Simulation summary

Within HSE06 + Boltzmann transport with a constant mean free path, hexagonal TiS [P-6m2, #187] (r2SCAN structure) (remark: not checked against measurements) is found to have an orbital magnetoresistance with the field perpendicular to the current (three-axis average, field × mean free path = 100 T nm) of 0.95 %, an orbital magnetoresistance with the field perpendicular to the current (three-axis average, field × mean free path = 1000 T nm) of 75 %, a longitudinal orbital magnetoresistance Δρ/ρ at Bℓ = 100 T nm, averaged over three axes of 0.024 % and a longitudinal orbital magnetoresistance Δρ/ρ at Bℓ = 1000 T nm, averaged over three axes of 0.71 %.
Within r²SCAN + Boltzmann transport with a constant mean free path, SrNiSi3 [I4mm] (r2SCAN structure) (remark: not checked against measurements) is found to have an orbital magnetoresistance with the field perpendicular to the current (three-axis average, field × mean free path = 100 T nm) of 1.4 %, an orbital magnetoresistance with the field perpendicular to the current (three-axis average, field × mean free path = 1000 T nm) of 35 %, a longitudinal orbital magnetoresistance Δρ/ρ at Bℓ = 100 T nm, averaged over three axes of 0.69 % and a longitudinal orbital magnetoresistance Δρ/ρ at Bℓ = 1000 T nm, averaged over three axes of 14 %.